Calculated properties

* tetragonal Mo2 Pt12 W1 (I4/m): DFT-PBEsol cell volume per atom 15.0 Å³ per atom
* Cu3SiTe4 (I-42m): DFT (LDA) DOS near E_F (about ±0.4 eV) 0.439 states/eV per atom